Simulation summary

harmonic transition-state theory on r²SCAN+rVV10//rev-vdW-DF2 run on the reaction RhCl(CO)2* → Rh(CO)2* + Cl* on Rh(211) precovered with 7.5 NH per nm², 1.07 nm² cell (remark: the same calculation in rev-vdW-DF2 missed its lab check on clean surfaces' barriers; the layer rearranges into a higher form than its reference, and a lower one may exist; an adsorbed state may be short-lived; the slab's lower magnetic state isn't used; may be too fast, as any rise to the separated fragments isn't counted) finished: log10(kf/s⁻¹) at 200 °C = 12.5, log10(kf/s⁻¹) at 300 °C = 12.5, log10(kf/s⁻¹) at 400 °C = 12.5
harmonic transition-state theory on optB88-vdW//rev-vdW-DF2 run on reaction Ir(hfac)(CO)2* → Ir(hfac)(CO)* + CO* on Ir(111) precovered with 5.6 NH per nm², 1.61 nm² cell, hfac: hexafluoroacetylacetonate (remark: the same calculation in rev-vdW-DF2 missed its lab check on clean surfaces' barriers; the layer rearranges into a lower form than its reference; the layer has a lower arrangement that the search missed; the barrier may be too high, as the path starts above the reactants' lowest state; counts from the reactant's rearranged layer; the top may be too high, as its layer is in a higher form than the reactant's; the search may have missed a lower arrangement of the layer; may be too fast, as any rise to the separated fragments isn't counted) finished: log10(kf/s⁻¹) at 200 °C = 4.6, log10(kf/s⁻¹) at 300 °C = 6.1, log10(kf/s⁻¹) at 400 °C = 7.2
harmonic transition-state theory on RPBE//rev-vdW-DF2 run on adsorbed NH₃ → adsorbed NH₂ + adsorbed H on Ru(0001) bearing 1.9 Me-amd ligands per nm², 1.59 nm² cell, Me-amd: N,N'-dimethylacetamidinate finished: log10(kf/s⁻¹) at 200 °C = 1.0, log10(kf/s⁻¹) at 300 °C = 2.9, log10(kf/s⁻¹) at 400 °C = 4.3, common logarithm of the rate constant of the back reaction in s⁻¹ per site, at 300 °C and unit coverages = -0.9